[PBEsol+DMFT at 600 K with no U on the anions, paramagnetic] FeO (I-4m2), double counting: following, bands: pbesol, kelvin: 600, wavelength: 633 (remark: as a metal, which may be false): DMFT energy of the lowest plasmon for the most conductive or the average polarisation = 0.59 eV